Calculations on C8H8N6O3 [P-1] with r²SCAN+rVV10 yield a nitrogen 2p occupation number per atom of 3.1 and an occupied N 2p band centre relative to the VBM of -5.34 eV. Calculations on Ce3Pb3Sn4 [Cmmm] with r2SCAN meta-GGA yield a lead 6p occupation number per atom of 2.3, an occupied Pb 6p band centre relative to E_F of -2.48 eV, a tin 5s occupation number per atom of 1.5, an occupied Sn 5s band centre relative to E_F of -6.95 eV, a tin 5p occupation number per atom of 2.5 and an occupied Sn 5p band centre relative to E_F of -2.12 eV. With r2SCAN meta-GGA, we obtain for K2Ni2USe4 [P-1] a potassium 3p occupation number per atom of 6.0, an occupied K 3p band centre relative to E_F of -14.84 eV, a nickel 3d occupation number per atom of 8.8, an occupied Ni 3d band centre relative to E_F of -1.87 eV, a uranium 6d occupation number per atom of 2.5 and a uranium 5f occupation number per atom of 3.0. Calculations on Mn(H2PO4)2·2H2O [P2_1/c] with r²SCAN+U+rVV10 yield a manganese 3d occupation number per atom of 5.2, an occupied Mn 3d band centre relative to the VBM of -1.74 eV, a hydrogen 1s occupation number per atom of 0.4, an occupied H 1s band centre relative to the VBM of -8.38 eV, a phosphorus 3p occupation number per atom of 1.1 and an occupied P 3p band centre relative to the VBM of -6.61 eV. Calculations on C12H25NO13 [P1] with r²SCAN+rVV10 yield a carbon 2p occupation number per atom of 2.5, an occupied C 2p band centre relative to the VBM of -5.53 eV, a hydrogen 1s occupation number per atom of 0.5, an occupied H 1s band centre relative to the VBM of -5.84 eV, an oxygen 2p occupation number per atom of 4.7 and an occupied O 2p band centre relative to the VBM of -3.74 eV. Calculations on SrMgAgAu [R3m] with r2SCAN meta-GGA yield a silver 4d occupation number per atom of 9.9, an occupied Ag 4d band centre relative to E_F of -5.22 eV, a gold 5d occupation number per atom of 9.8 and an occupied Au 5d band centre relative to E_F of -4.84 eV. With r2SCAN meta-GGA, we obtain for PdPtAgSn [F-43m] a palladium 4d occupation number per atom of 9.4, an occupied Pd 4d band centre relative to E_F of -3.00 eV, a platinum 5d occupation number per atom of 9.2, an occupied Pt 5d band centre relative to E_F of -3.27 eV, a silver 4d occupation number per atom of 9.8 and an occupied Ag 4d band centre relative to E_F of -4.89 eV. Calculations on CaSbF5 [P2_1/c] with r2SCAN meta-GGA yield an antimony 5s occupation number per atom of 1.7, an occupied Sb 5s band centre relative to the VBM of -5.06 eV, an antimony 5p occupation number per atom of 1.1, an occupied Sb 5p band centre relative to the VBM of -3.98 eV, a fluorine 2p occupation number per atom of 5.7 and an occupied F 2p band centre relative to the VBM of -3.42 eV. With r2SCAN meta-GGA, we obtain for MgNiPd4Ga2 [P4/mmm] a nickel 3d occupation number per atom of 8.9, an occupied Ni 3d band centre relative to E_F of -1.10 eV, a palladium 4d occupation number per atom of 9.4, an occupied Pd 4d band centre relative to E_F of -3.55 eV, a gallium 4s occupation number per atom of 1.3 and an occupied Ga 4s band centre relative to E_F of -7.16 eV. Calculations on GdGaGe2O7 [P21/c] with r2SCAN meta-GGA yield a gallium 4p occupation number per atom of 0.7, an occupied Ga 4p band centre relative to the VBM of -3.62 eV, a germanium 4s occupation number per atom of 0.6, an occupied Ge 4s band centre relative to the VBM of -7.04 eV, a germanium 4p occupation number per atom of 1.0 and an occupied Ge 4p band centre relative to the VBM of -3.88 eV. Calculations on Y2ZnGa [P4/mmm] with r2SCAN meta-GGA yield an yttrium 4d occupation number per atom of 2.3, an occupied Y 4d band centre relative to E_F of -1.88 eV, a zinc 3d occupation number per atom of 9.9, an occupied Zn 3d band centre relative to E_F of -7.23 eV, a gallium 4s occupation number per atom of 1.2 and an occupied Ga 4s band centre relative to E_F of -6.32 eV. Calculations on TiRuGe [Ima2] with r2SCAN meta-GGA yield a titanium 3d occupation number per atom of 2.8, an occupied Ti 3d band centre relative to E_F of -2.23 eV, a ruthenium 4d occupation number per atom of 7.4, an occupied Ru 4d band centre relative to E_F of -2.76 eV, a germanium 4s occupation number per atom of 1.3 and an occupied Ge 4s band centre relative to E_F of -9.77 eV. Calculations on Y6Ni2Sb [Immm] with r2SCAN meta-GGA yield an antimony 5p occupation number per atom of 3.8 and an occupied Sb 5p band centre relative to E_F of -3.32 eV. With r²SCAN+U, we obtain for RbSn2MoF8 [P-1] a rubidium 4p occupation number per atom of 6.0, an occupied Rb 4p band centre relative to the VBM of -9.55 eV, a tin 5s occupation number per atom of 1.7, an occupied Sn 5s band centre relative to the VBM of -3.67 eV, a tin 5p occupation number per atom of 0.9 and an occupied Sn 5p band centre relative to the VBM of -3.79 eV. With r²SCAN+rVV10, we obtain for Rb2IF [P4/nmm] a rubidium 4p occupation number per atom of 6.0, an occupied Rb 4p band centre relative to the VBM of -8.72 eV, an iodine 5p occupation number per atom of 5.7, an occupied I 5p band centre relative to the VBM of -0.29 eV, a fluorine 2p occupation number per atom of 5.9 and an occupied F 2p band centre relative to the VBM of -1.24 eV. Calculations on Ti7TaC8 [Fm-3m] with r2SCAN meta-GGA yield a titanium 3d occupation number per atom of 2.7, a tantalum 5d occupation number per atom of 3.7, a carbon 2p occupation number per atom of 3.4 and an occupied C 2p band centre relative to E_F of -3.47 eV.